Mn2Ge [P63/mmc] was studied in GGA-PBEsol, where its mean atomic volume equals 12.1 Å³ per atom.
Within MACE-MPA-0 (machine-learned potential), Cu3TaS3Te [R3m] is found to have a Hill-averaged shear modulus G_H of 22.09 GPa, a Hill Young's modulus E_H of 53.91 GPa, a c11 of 61.66 GPa, a c12 of 14.70 GPa, a c13 of 20.99 GPa and a c33 of 52.52 GPa.
Within HSE, Sn2BO3Br [P321] is found to have a bulk modulus K of 35 GPa.
Within GGA-PBEsol, Sn3SeTe2 [P-3m1, #164] (+1% uniaxial strain along [0001], other dimensions held) is found to have an E_strain of 0.623 meV/atom and a uniaxial stress (+ tensile, − compressive) of 0.700 GPa.